{"formula": "TbTi2Ga4", "sg": "I4/mmm", "case": "(101) surface, 8.4 Å film", "xc": "r²SCAN", "remark": "doubtful: the cell isn't fully relaxed", "magnetic moment [μB/atom]": 1.2}